Zr2Si in I4/mcm, r2SCAN structure / LAK + Boltzmann transport with a constant relaxation time (remark: the same calculation in r2SCAN missed its lab check on Hall coefficients for a constant mean free path; a component's sign depends on the scattering that is assumed; so anisotropic that a polycrystal's value can lie far from the mean) / ordinary weak-field Hall coefficient at 295 K (negative if electron-like) (field along a) 1.19 ×10⁻¹⁰ m³/C / ordinary weak-field Hall coefficient at 295 K (negative if electron-like) (field along c) 19.4 ×10⁻¹⁰ m³/C / ordinary weak-field Hall coefficient at 295 K (negative if electron-like) (averaged over directions) 7.26 ×10⁻¹⁰ m³/C
diffusion of the pair of substitutional Ge and a vacancy on Si sites along the Σ5 (310)[001] symmetric tilt grain boundary in diamond-cubic Si, charge 0 / HSE06 (remark: not checked against measurements) / migration barrier (along [1-30]) 2.58 eV
alpha-alumina in No. 167, missing O atom (VO), charge -1, spin 1/2, about C1 symmetry, nucleus: O with 3 Al at 1.78 to 1.87 Å, 4.47 Å from the atom with the most spin / HSE06 (remark: this charge is never the stable one) / principal ¹⁷O hyperfine value (smallest in size) -87.7 MHz / principal ¹⁷O hyperfine value (middle in size) -87.9 MHz / principal ¹⁷O hyperfine value (largest in size) -110 MHz / core-polarization part of the isotropic ¹⁷O hyperfine coupling 4.43 MHz
gas-phase dissociative ionization e⁻ + InH2Et → InHEt⁺ + H + 2 e⁻ / ωB97M-V//ωB97X-D3(BJ) (remark: not checked against measurements) / thermochemical threshold energy at 0 K 9.16 eV
dissociative ionization of gaseous Ir(NH3) to Ir + NH3⁺ + 2 e⁻ by electron impact / r²SCAN-D4//ωB97X-D3(BJ) (remark: not checked against measurements) / thermochemical threshold energy at 0 K 10.96 eV
O-site F dopant in a-In2O3 / HSE06 (remark: a learned potential made the glass; not checked against measurements; some sites trap no further electrons; some of its traps are shallow in r2SCAN, and may ionise in a larger cell) / standard deviation over sites of the transition level (+1/-1) 0.42 eV
amorphous In-Ga-Zn oxide (In:Ga:Zn = 2:1:2), O atom (bonded to 2 Ga and 1 Zn at 1.83 to 1.95 Å), defect-free, quenched sample 4 / r²SCAN with semicore states (remark: such values missed their lab check; a learned potential made the glass) / quadrupole coupling C_Q of ¹⁷O -4.42 MHz
BH⁻ + Cl dissociation channel of electron attachment to an isolated BHCl molecule / B2GP-PLYP-D3(BJ)//ωB97X-D3(BJ) (remark: not checked against measurements) / thermochemical threshold energy at 0 K 4.35 eV
CuCl2(001), reaction Cu(en)* + 2 Cl* → Cu vacancy + CuCl2(en)(g) (en = ethylenediamine) at a top Cu atom (originally bonded to 4 Cl), 1.67 nm² cell / rev-vdW-DF2//r²SCAN+rVV10 (remark: not checked against measurements; a lower magnetic state may exist; its electronic state is in doubt) / desorption energy of the etch product 2.67 eV
amorphous 1:1:2 indium-gallium-zinc oxide, Zn atom (bonded to 5 O at 1.94 to 2.43 Å), defect-free, quenched sample 3 / LAK on r²SCAN geometries (remark: such values missed their lab check; a learned potential made the glass) / quadrupole coupling C_Q of ⁶⁷Zn -26.4 MHz
F_i in a-In-Ga-Zn-O (In:Ga:Zn = 1:4:1), at a site where it rests at charge -1 as a fluoride ion, with F bonded to Ga at 1.94 Å, In at 2.32 Å, Fermi level at the conduction band minimum, against ½F2 / r2SCAN (remark: a learned potential made the glass; not checked against measurements; one site in one model) / formation energy (charge -1) -3.34 eV
amorphous 3:1:2 indium-gallium-zinc oxide, O atom (bonded to 3 In and 1 Zn; 3.50 Å from the defect) at interstitial H (charge -1; as H on metal; nearest metals Zn at 1.7 Å, In at 2.0 Å, Ga at 2.9 Å, Zn at 2.9 Å and Zn at 3.2 Å) / r2SCAN (remark: such values missed their lab check; a learned potential made the glass; usually not the lowest form at this charge; the sign means little, as η is near 1) / quadrupole coupling C_Q of ¹⁷O 1.76 MHz / field-gradient asymmetry η 0.93
a-InGaZnO4 model prepared by cooling at 3 K/ps, O atom (bonded to 2 In and 1 Zn; 2.39 Å from the defect) at interstitial H (charge -1; as H on metal; nearest metals Zn at 1.5 Å, Ga at 2.5 Å, Ga at 2.7 Å, In at 2.9 Å and Ga at 3.0 Å) / r2SCAN (remark: such values missed their lab check; a learned potential made the glass; usually not the lowest form at this charge; includes a lasting rearrangement of the glass) / quadrupole coupling C_Q of ¹⁷O 6.13 MHz / field-gradient asymmetry η 0.46
GaAl7N8 in Cm, W on Ga's site, an ordered alloy / r²SCAN with HSE06 band edges / zero phonon line (electron capture at charge +2) 2.96 eV / relaxation energy (electron capture at charge +2) 0.67 eV / mean phonon energy (electron capture at charge +2) 92 meV / lower bound on the Huang Rhys factor (electron capture at charge +2) 7.3 / classical barrier to nonradiative capture (electron capture at charge +2) 1.95 eV / emission width at 300 K (electron capture at charge +2) 0.60 eV
Al-adatom (2 × 2) structure of the clean AlN(0001) surface, reaction H2(g) → H* + H* (dissociative adsorption; H goes to the Al rest atom and H to the Al adatom) at an adatom and the nearest rest atom (bare Al and bare Al), 1.00 nm² cell / r²SCAN+rVV10 (remark: this method missed its lab check on barriers) / activation barrier (from the adsorbed state) 0.07 eV / transition-state energy (relative to the separated reactants) -0.24 eV / reverse barrier 1.25 eV
Cu(110) + 1.4 S/nm² (adsorbed on the bare surface), removal of one surface atom as Cu(g), 0.72 nm² cell / RPBE//r²SCAN+rVV10 (remark: not checked against measurements; an upper bound) / removal energy (at the easiest site found, with any ligands taken from the surface) 3.25 eV
one Ca atom on free-standing monolayer 1H-NbS2 with two S vacancies, one in each face and as close as they can be, at the transition state for passing through / rev-vdW-DF2 / distance from the sheet's mid-plane 1.10 Å / Bader charge of Ca 1.42 e / Hirshfeld moment of Ca 0.00 μB / net spin moment 0 μB / shortest Ca-S distance 2.61 Å / shortest Ca-Nb distance 3.18 Å
the gas-phase reaction PH2(OMe) → PH2 + OMe / ωB97M-V//PBE0-D3(BJ) (remark: not checked against measurements) / bond dissociation enthalpy at 298 K 331.6 kJ/mol / Gibbs energy of reaction at 298 K and 1 bar 283 kJ/mol / Gibbs energy of reaction at 500 K and 1 bar 250 kJ/mol / Gibbs energy of reaction at 700 K and 1 bar 217 kJ/mol
amorphous oxide of Ga and Zn in the atomic ratio 2:1, O atom (neighbours Ga at 1.86 Å (which has 4 O), Ga at 1.89 Å (4 O), Ga at 2.20 Å (4 O); 1.62 Å from the defect) at an O vacancy (charge +1; the missing O was bonded to 3 Ga; nearest metals Ga at 1.6 Å, Ga at 1.9 Å, Ga at 2.1 Å, Zn at 3.2 Å and Ga at 3.2 Å) / LAK on r²SCAN geometries (remark: a learned potential made the glass; this form is never the stable one in HSE06) / net s spin on the atom (in its PAW sphere) 0.013 electrons / net p spin on the atom (in its PAW sphere) 0.082 electrons
gas-phase dissociative ionization e⁻ + SeMe2 → SeMe + CH3⁺ + 2 e⁻ / PBE0-D3(BJ)//ωB97X-D3(BJ) (remark: not checked against measurements) / thermochemical threshold energy at 0 K 12.59 eV
HfAl in No. 63, 0.2 at.% excess Al / r²SCAN + transition-state theory with r²SCAN vibrations (remark: this method missed its lab check on diffusion in compounds; a lower path may exist) / Arrhenius activation energy at 300 °C of the net-transport (not tracer) diffusivity of Hf (along c) 4.02 eV / log10 of the net-transport (not tracer) diffusivity of Hf in cm²/s at 100 °C (along c) -57.1 / log10 of the net-transport (not tracer) diffusivity of Hf in cm²/s at 300 °C (along c) -38.4 / log10 of the net-transport (not tracer) diffusivity of Hf in cm²/s at 400 °C (along c) -33.1 / prefactor of the net-transport (not tracer) diffusivity of Hf (along c) 0.001 cm²/s / activation volume of the net-transport (not tracer) diffusivity of Hf (along c) 1.03 atomic volumes
CH3CC + O → CH2CC + OH reaction with all species adsorbed on W(110) / harmonic transition-state theory on RPBE//rev-vdW-DF2 / log10 of the forward rate constant in s⁻¹ (200 °C, per site at unit coverages) -5.8 / log10 of the forward rate constant in s⁻¹ (300 °C, per site at unit coverages) -2.6 / log10 of the forward rate constant in s⁻¹ (400 °C, per site at unit coverages) -0.3 / log10 of the backward rate constant in s⁻¹ (300 °C, per site at unit coverages) 10.6
wurtzite GaN with Zn on 8.33% of the cation sites and Si on 8.33% of the cation sites, (0001) film at 0% biaxial strain, one quasi-random Ga40Zn4Si4N48 cell, single domain / PBEsol (remark: not checked against measurements) / elastic constant C11 339 GPa / elastic constant C12 128 GPa / elastic constant C13 95 GPa / elastic constant C33 373 GPa / elastic constant C44 90 GPa
TiN(001)/a-SiO2/TiN(001) MIM stack with an additional O areal density of 1.7 nm⁻², interface 1 / r2SCAN (remark: one small model of the interface; the same calculation in HSE06 failed its lab check on electron barriers) / hole barrier from the Fermi level to the oxide's VBM 3.89 eV